DFT results

With r²SCAN+SOC + Boltzmann transport with a constant mean free path, we obtain for ZrP (space group Fm-3m) (structure optimized with r2SCAN) (remark: the same calculation in r2SCAN missed its lab check) an apparent carrier density from the size of the mean Hall coefficient at 295 K of 3.38 ×10²² cm⁻³ and a Hall mobility at 295 K per nm of mean free path of 1.94 cm²/(V s).
With r²SCAN+SOC + Boltzmann transport with a constant mean free path, we obtain for LaRe2Si2 (space group Imma) (r²SCAN geometry, a < b < c setting) (remark: the same calculation in r2SCAN missed its lab check; so anisotropic that a polycrystal's value can lie far from the mean) an apparent carrier density from the size of the mean Hall coefficient at 295 K of 16.5 ×10²² cm⁻³ and a Hall mobility at 295 K per nm of mean free path of 0.110 cm²/(V s).
With HSE06 + Boltzmann transport with a constant mean free path, we obtain for CsCl-type YCd (structure optimized with r2SCAN) (remark: the same calculation in r2SCAN missed its lab check) an apparent carrier density from the size of the mean Hall coefficient at 295 K of 3.86 ×10²² cm⁻³ and a Hall mobility at 295 K per nm of mean free path of 1.24 cm²/(V s).
Calculations on LaAuIn (space group P-62m) (structure optimized with r2SCAN) with r²SCAN + Boltzmann transport with a constant mean free path (remark: this method missed its lab check; so anisotropic that a polycrystal's value can lie far from the mean) yield an apparent carrier density from the size of the mean Hall coefficient at 295 K of 0.866 ×10²² cm⁻³ and a Hall mobility at 295 K per nm of mean free path of 2.61 cm²/(V s).
Calculations on Ta4AlC3 (space group P63/mmc) (r2SCAN structure) with r²SCAN + Boltzmann transport with a constant mean free path (remark: this method missed its lab check) yield an apparent carrier density from the size of the mean Hall coefficient at 295 K of 1.00 ×10²² cm⁻³ and a Hall mobility at 295 K per nm of mean free path of 3.56 cm²/(V s).
With r²SCAN+SOC + Boltzmann transport with a constant mean free path, we obtain for Sc4Ir7Si6 (space group Im-3m) (structure optimized with r2SCAN) (remark: the same calculation in r2SCAN missed its lab check; the mean Hall coefficient's sign depends on the scattering that is assumed) an apparent carrier density from the size of the mean Hall coefficient at 295 K of 34.0 ×10²² cm⁻³ and a Hall mobility at 295 K per nm of mean free path of 0.0735 cm²/(V s).
With r²SCAN+SOC + Boltzmann transport with a constant mean free path, we obtain for W2N (space group I41/amd) (structure optimized with r2SCAN) (remark: the same calculation in r2SCAN missed its lab check; the lattice has imaginary phonons at 295 K in one or more functionals) an apparent carrier density from the size of the mean Hall coefficient at 295 K of 2.94 ×10²² cm⁻³ and a Hall mobility at 295 K per nm of mean free path of 2.32 cm²/(V s).
With LAK + Boltzmann transport with a constant mean free path, we obtain for CrSi2-type NbGe2 (structure optimized with r2SCAN) (remark: the same calculation in r2SCAN missed its lab check) an apparent carrier density from the size of the mean Hall coefficient at 295 K of 2.70 ×10²² cm⁻³ and a Hall mobility at 295 K per nm of mean free path of 1.26 cm²/(V s).